First-principles data

Task: estimate the r²SCAN result for Zr8Pt [I4/mmm].
Answer: average volume per atom 21.8 Å³ per atom